Calculated properties

[r²SCAN] Sr2ZnNAs [P21/m], (010) facet, 6.0 Å thin film: electron affinity = 2.7 eV
[r²SCAN] CdZnO2 [Cmc21], (110) facet, 9.1 Å thin film (remark: doubtful: the cells may differ in a second way, such as a distortion that only some of them made, so their differences needn't come from the stated change): electron affinity = 5.0 eV
[r2SCAN+rVV10] SnI2O6F2, Cl substituting for O (Cl_O) (site 1 of 3) in a sheet, 1 in every 18 substituted (remark: doubtful): electron affinity = 5.3 eV
[rev-vdW-DF2] Ge4Si [C2/m], (100) surface, 17.2 Å film, hydrogen-capped: electron affinity = 3.9 eV